First-principles data

crystal & space group & functional & total magnetic moment per atom [μ_B/atom] \\
\hline
B$_{8}$Ba$_{23}$HgO$_{24}$Sb$_{8}$ & Cm & HSEsol & 0.00 \\
BiClO$_{2}$Sr & Cmcm & r2SCAN+rVV10 & 0.00 \\